Compound & Space group & Theory & Result \\
\hline
AuCa$_2$GeSi$_2$ & Fmmm, no. 69 & DFT-r2SCAN & zz component of the Au electric-field-gradient tensor in its principal axis system 33.7 ×10²¹ V/m²; EFG asymmetry parameter η at the Au site 0.35; unsigned quadrupole coupling constant (QCC) of Au 445 MHz; highest Au NQR frequency 227 MHz; EFG asymmetry parameter η at the Ge site 0.58 \\
Sr2Au & Pnma & DFT-r2SCAN & zz component of the Au electric-field-gradient tensor in its principal axis system -6.34 ×10²¹ V/m²; EFG asymmetry parameter η at the Au site 0.95; unsigned quadrupole coupling constant (QCC) of Au 83.9 MHz; highest Au NQR frequency 47.9 MHz \\
AuPtSrBa & P3m1, no. 156 & DFT-r2SCAN & zz component of the Pt electric-field-gradient tensor in its principal axis system -38.9 ×10²¹ V/m²; EFG asymmetry parameter η at the Pt site 0.00; zz component of the Au electric-field-gradient tensor in its principal axis system -48.5 ×10²¹ V/m²; EFG asymmetry parameter η at the Au site 0.00 \\
Al$_4$IrRuNi$_2$ & R-3m, no. 166 & DFT-r2SCAN & zz component of the Ir electric-field-gradient tensor in its principal axis system 2.76 ×10²¹ V/m²; EFG asymmetry parameter η at the Ir site 0.00; unsigned quadrupole coupling constant (QCC) of Ir 54.5 MHz; highest Ir NQR frequency 27.3 MHz \\